DFT results

trigonal Cd₂SnSe₃ (P-3m1), neutral Cd vacancy, 24 atoms per supercell, pure elements as reference by PET-OMat-S (machine-learned potential) => formation energy 1.0 eV
InAlO3 (R3c), (11-20) surface, 5.2 Å film by PBEsol => valence band maximum below the vacuum level 6.5 eV